DFT results

* CSi$_{3}$ (space group P$\bar{6}$m2): DFT-LDA density of electronic states g(E) within roughly 0.2 eV on either side of the Fermi level 0.164 states/eV per atom
* ordered Zn$_{0.25}$Cd$_{0.75}$Te (space group Pmm2): GGA-PBEsol lowest Γ-point phonon frequency excluding acoustic modes (imaginary reported as negative) 32.37 cm⁻¹
* CuMgCsSe$_{2}$ (space group Cmme): DFT-LDA electron effective mass 0.28 mₑ
* In$_{3}$AlP$_{3}$Bi (space group Cm): GAM heat of formation 0.13 eV/atom
* Ga$_{2}$SiSe (space group I$\bar{4}$2d), (100) biaxial strain, ε = +1%: r²SCAN (remark: without LO-TO splitting) top zone-centre optical mode 408 cm⁻¹
* Ba4CaSe5 (space group I4/mmm): HSE calculated E$_{gap}$ 2.74 eV
* Mg2Zn3Te5 (space group I-4m2), +1.5% uniaxial strain along [110]: MACE-MPA-0 (machine-learned potential) strain energy 0.607 meV atom⁻¹, uniaxial stress σ (positive in tension) 0.417 GPa
* AlCuPdRh (space group F$\bar{4}$3m), +3% biaxial (111) strain at constant perpendicular cell length: WC density of electronic states g(E) within roughly 0.2 eV on either side of the Fermi level 0.291 states/eV per atom, average band velocity magnitude at E$_{F}$ 6.088 10⁵ m/s